Simulation summary

According to TM, Mo2Sn2S5Se3 [Cm] (remark: doubtful: it includes the strain energy of another functional's geometry) has a ΔEf of -0.49 eV per atom.